{"compound": "orthorhombic Y4Co3Ga", "space_group": "Pmm2", "method": "WC", "magnetization M [μB/atom]": 0.12}
{"compound": "orthorhombic Sr4RuFeO8", "space_group": "Cmmm", "system": "neutral O self-interstitial, 28-site supercell, all Δμ = 0 relative to the elemental phases", "method": "HSE", "remark": "doubtful: it includes the strain energy of another functional's geometry", "ΔEf [eV]": 0.57}
{"compound": "tetragonal ZrTiFe2Ir2Al2", "space_group": "P-4m2", "system": "Pt substituting for Fe, site fraction 1/8", "method": "PET-OMat-S (machine-learned potential)", "ΔE_sub [eV]": -0.92}
{"compound": "cubic Ti6Sn2O", "space_group": "Fm-3m", "system": "neutral Ti self-interstitial, 36-atom supercell", "method": "r²SCAN", "density of states N(E) averaged over approximately EF ± 0.4 eV [states/eV per atom]": 0.953}